ωB97X-D3(BJ) run on gas-phase oxidative addition of SiH2Cl2 at Ir(hfac)(CO) to form IrH(SiHCl2)(hfac)(CO), hfac: hexafluoroacetylacetonate finished: Hirshfeld charge of Ir in the first reactant = 0.16 e, d(Si–H) of the reacting bond in the second reactant = 1.47 Å, second-reactant Mayer bond order for the Si–H bond that undergoes reaction = 0.94, Hirshfeld atomic charge q(Si) in the second reactant = 0.35 e